A surface Ga atom (bonded to 5 O; 1.7 Å below the adsorbate-free surface's top heavy atom) beside reacted TaCl5 (split into Cl4Ta (on Ga and O) and Cl (on Ga)) on clean (010) surface of β-Ga2O3 (surface coverage 0.73 nm⁻²) was studied in r2SCAN ΔSCF on r2SCAN+rVV10 geometries (remark: its lab check passed, but had no case like this; the surface is metastable, as it has a lower form; its calibration, in a metal, may not carry over; other products may be lower), where its Ga 2p3/2 core-level binding energy (CLBE, from the surface's pre-adsorption vacuum level, aligned to one measured peak) equals 1123.53 eV.